Computed values

Y2SnGe (C2/m), 4 + 4 superlattice | r2SCAN | density of states within about 0.4 eV of the Fermi energy: 0.486 states/eV per atom
monoclinic CoNiAlSi2 (P2/c, #13), 2:2 superlattice | HSEsol | density of states within about 0.4 eV of the Fermi energy: 0.153 states/eV per atom
orthorhombic Ta2Nb2Mn3Fe (Pmm2, #25), 2:2 superlattice | r2SCAN | density of states within about 0.4 eV of the Fermi energy: 0.487 states/eV per atom | spin polarization near the Fermi level: 34.87 % | highest spin magnetic moment among all atomic sites: 1.560 μB
tetragonal TiNbMoRu4Ag (P4/mmm, #123), 1:1 superlattice | PBEsol | density of states within about 0.4 eV of the Fermi energy: 0.596 states/eV per atom
trigonal Ti6O (P-31m, #162) | GAM | density of states within about 0.4 eV of the Fermi energy: 0.877 states/eV per atom
rhombohedral V3Mo3Si2 (R-3, #148), 2:2 superlattice | PBEsol | density of states within about 0.4 eV of the Fermi energy: 0.511 states/eV per atom | G_H: 137.9 GPa | Hill Young's modulus E_H: 347.4 GPa | Poisson's ratio (Voigt–Reuss–Hill average): 0.260 | aggregate compressional wave velocity V_P: 7.439 km s⁻¹ | transverse elastic wave velocity in the polycrystal: 4.237 km s⁻¹
tetragonal Fe4MnCoPt4Ni2 (P4mm, #99), 1:1 superlattice | HSE06 (remark: doubtful: differences from other cells or methods may come from unequal k-meshes, smearings or other settings) | density of states within about 0.4 eV of the Fermi energy: 0.386 states/eV per atom | spin polarization near the Fermi level: -43.21 %
Ba2Cu2AsSb (Pmma) | PBEsol | density of states within about 0.4 eV of the Fermi energy: 0.216 states/eV per atom
CoAgPtNiAl4 (Pmmm), 1 + 1 superlattice | optB88-vdW | density of states within about 0.4 eV of the Fermi energy: 0.438 states/eV per atom | spin polarization near the Fermi level: -4.89 % | highest spin magnetic moment among all atomic sites: 0.263 μB
tetragonal MnCoFe2Al8 (P4/mmm, #123), 1:1 superlattice | LDA | density of states within about 0.4 eV of the Fermi energy: 0.485 states/eV per atom | spin polarization near the Fermi level: -26.71 % | highest spin magnetic moment among all atomic sites: 0.882 μB
tetragonal IrCo2Ni2 (P4/m, #83), 1:1 superlattice | r2SCAN | density of states within about 0.4 eV of the Fermi energy: 0.889 states/eV per atom | spin polarization near the Fermi level: -51.34 % | highest spin magnetic moment among all atomic sites: 1.964 μB
tetragonal CaNi2GeSi (P4/nmm, #129) | HSE06 | density of states within about 0.4 eV of the Fermi energy: 0.390 states/eV per atom
HfZrTi2Ge8 (Pmm2), 1 + 1 superlattice | rMS-RPBEl | density of states within about 0.4 eV of the Fermi energy: 0.342 states/eV per atom
tetragonal La2Ir3NiP4 (P-4m2, #115) | MS-PBEl | density of states within about 0.4 eV of the Fermi energy: 0.548 states/eV per atom
hexagonal In2N (P6_3mc, #186) | PBEsol | density of states within about 0.4 eV of the Fermi energy: 0.257 states/eV per atom
cubic WRu2In (Fm-3m, #225) | vdW-DF-cx | density of states within about 0.4 eV of the Fermi energy: 1.190 states/eV per atom
tetragonal BaLa2O2 (I4/mmm, #139) | r2SCAN | density of states within about 0.4 eV of the Fermi energy: 0.887 states/eV per atom
cubic HoGa2 (Fd-3m, #227) | PBEsol (remark: doubtful: the cells may be in different spin or electronic states, so their differences needn't come from the stated change) | density of states within about 0.4 eV of the Fermi energy: 3.345 states/eV per atom | spin polarization near the Fermi level: -85.89 %
tetragonal NiPtAuZn (P4/mmm, #123), 2:2 superlattice | AM05 | density of states within about 0.4 eV of the Fermi energy: 0.861 states/eV per atom | spin polarization near the Fermi level: -18.07 % | highest spin magnetic moment among all atomic sites: 0.495 μB
monoclinic BaLiAgGa (P2/m, #10), 1:1 superlattice | WC | density of states within about 0.4 eV of the Fermi energy: 0.599 states/eV per atom
L10 VRh | r2SCAN | density of states within about 0.4 eV of the Fermi energy: 1.045 states/eV per atom
hexagonal NbMoB4 (P6/mmm, #191), 1:1 superlattice | PBEsol | density of states within about 0.4 eV of the Fermi energy: 0.391 states/eV per atom
B2 PdAl | r2SCAN | density of states within about 0.4 eV of the Fermi energy: 0.302 states/eV per atom | G_H: 58.74 GPa | Hill Young's modulus E_H: 158.1 GPa | elastic stiffness c11: 210.9 GPa | elastic stiffness c12: 150.3 GPa | elastic stiffness c44: 91.34 GPa
Pt2Cu3Ag3 (R-3m), 1 + 1 superlattice | vdW-DF2 | density of states within about 0.4 eV of the Fermi energy: 0.355 states/eV per atom